Simulation summary

Calculations on Al2Sr3O6 (P2_1/c) with r2SCAN+rVV10 yield a mass per unit volume of 3.79 g/cc, an energy above the lowest-energy combination of other phases of 104 meV per atom and a cohesive energy Ec of 5.92 eV atom⁻¹.